Calculated properties

According to r²SCAN+D3(BJ), Mo3S4Te4W [Pm] (ε_biax = +1.5% in the (001) plane) has an average volume per atom of 22.0 Å^3/atom.

At the DFT (PBEsol) level, ScGaAlN3 [Imm2] shows an average volume per atom of 9.7 Å^3/atom.